| crystal | space group | case | theory | density of states within about 0.4 eV of the Fermi energy [states/eV per atom] | spin polarisation in the vicinity of the Fermi level [%] | net spin magnetisation per cell [μ_B] | max. atomic spin moment ms [μ_B] |
|---|---|---|---|---|---|---|---|
| C15 NbCo₂ | Fd-3m | Lu_Nb, 1 out of 8 | PBEsol | 1.442 | -5.34 | 3.454 | 0.236 |